{"formula": "rhombohedral Ba3Mn2RuO9", "sg": "R3m", "xc": "r²SCAN", "mean Ru spin moment together with the spin it induces in its surroundings [μB]": 1.8}
{"formula": "cubic ZnCr2Se2S2", "sg": "F-43m", "xc": "r²SCAN", "mean Cr spin moment together with the spin it induces in its surroundings [μB]": 3}
{"formula": "monoclinic Ba2CrF6", "sg": "P21/c", "xc": "r2SCAN+U", "mean Cr spin moment together with the spin it induces in its surroundings [μB]": 4}
{"formula": "EuCo2P2", "sg": "I4/mmm", "xc": "r2SCAN+U", "mean Eu spin moment together with the spin it induces in its surroundings [μB]": 7.09, "mean Co spin moment together with the spin it induces in its surroundings [μB]": 0.59}